Computed values

Sc3Co2Ga (P4/mmm)
functional: r2SCAN
volume: 17 Å³ per atom

Ba2MgF6 (P-3m1)
functional: PBEsol
lowest optical phonon at the zone centre (negative if imaginary): -52.05 cm⁻¹
mean electronic relative permittivity: 2.628
long-wavelength refractive index (mean over directions): 1.621
birefringence (extraordinary less ordinary index): 0.009